DFT results

r2SCAN meta-GGA gives trigonal SrAs2O6 in P-31m a mean Bader charge (Sr) of 1.72 e, a mean Bader charge (As) of 2.87 e and a mean Bader charge (O) of -1.24 e.